Computed values

Within HSE06 on r2SCAN geometries, an O atom (bonded to 3 Ga; 2.43 Å from the defect) at interstitial H (charge +1; as a hydroxyl; nearest metals Ga at 2.4 Å, Ga at 2.4 Å, Ga at 2.8 Å, Ga at 3.0 Å and Ga at 3.1 Å) in gallium zinc oxide (amorphous, 5 Ga per 1 Zn) (remark: such values missed their lab check; a learned potential made the glass) is found to have a ¹⁷O quadrupole coupling C_Q (eQV_zz/h) of 4.54 MHz.
An O atom (bonded to 2 Ga and 2 Zn; 3.52 Å from the defect) at interstitial H (charge -1; as a hydroxyl; nearest metals Zn at 2.5 Å, Ga at 2.5 Å, Zn at 2.6 Å, Zn at 2.7 Å and Zn at 3.0 Å) in gallium zinc oxide (amorphous, 1 Ga per 2 Zn) was studied in LAK on r2SCAN geometries (remark: such values missed their lab check; a learned potential made the glass; metals trap two of the electrons, and in HSE06 such forms are almost never as stable as charge +1; includes a lasting rearrangement of the glass), where its ¹⁷O quadrupole coupling C_Q (eQV_zz/h) equals -2.84 MHz.